gas-phase electron-impact process BBr₃·py + e⁻ → BBr₃⁺ + py + 2 e⁻, py: pyridine / CCSD(T)//ωB97X-D3(BJ) (remark: not checked against measurements) / thermodynamic energy threshold E_thr at 0 K: 11.76 eV
gas-phase dissociative ionization e⁻ + Cu(nacnac)(NCMe) → Cu(NCMe)⁺ + nacnac + 2 e⁻, NCMe: acetonitrile, nacnac: N,N'-dimethyl-2,4-pentanediiminato / PBE0-D3(BJ)//ωB97X-D3(BJ) (remark: not checked against measurements) / thermodynamic energy threshold E_thr at 0 K: 9.57 eV
the gas-phase dissociative ionization e⁻ + GaMe(OtBu) → Ga(OtBu) + CH3⁺ + 2 e⁻ / CCSD(T)//ωB97X-D3(BJ) (remark: not checked against measurements) / thermodynamic energy threshold E_thr at 0 K: 10.67 eV
gas-phase ion-pair formation e⁻ + MoF5(hmds) → MoF5⁻ + hmds⁺ (rearranged) + e⁻, hmds: bis(trimethylsilyl)amido / ωB97M-V//ωB97X-D3(BJ) (remark: not checked against measurements) / thermodynamic energy threshold E_thr at 0 K: 4.53 eV
the gas-phase dissociative ionization e⁻ + SiCpCl3 → SiCl3⁺ + Cp + 2 e⁻ / CCSD(T)//ωB97X-D3(BJ) (remark: not checked against measurements) / thermodynamic energy threshold E_thr at 0 K: 11.13 eV
gas-phase dissociative electron attachment e⁻ + Ti(MeCp)H3 → Ti(MeCp)H2 + H⁻ / B2GP-PLYP-D3(BJ)//ωB97X-D3(BJ) (remark: not checked against measurements) / thermodynamic energy threshold E_thr at 0 K: 1.93 eV
gas-phase dissociative electron attachment e⁻ + MgCp(vinyl) → Mg(vinyl)⁻ + Cp / CCSD(T)//ωB97X-D3(BJ) (remark: not checked against measurements) / thermodynamic energy threshold E_thr at 0 K: 2.69 eV
the gas-phase ion-pair formation e⁻ + PdH(hfac) → PdH⁺ + hfac⁻ + e⁻, hfac: hexafluoroacetylacetonato / r²SCAN-D4//ωB97X-D3(BJ) (remark: not checked against measurements) / thermodynamic energy threshold E_thr at 0 K: 7.88 eV